| crystal | space group | system | functional | magnetic-ion share of the DOS at whichever edge of that gap has the smaller share [%] |
|---|---|---|---|---|
| SrLaMnO4 | I4mm, no. 107 | double counting: following, kelvin: 600 | PBEsol+DMFT at 600 K | 61 |
| SrCu2O3 | Cmmm, no. 65 | double counting: following, kelvin: 600 | PBEsol+DMFT at 600 K | 63 |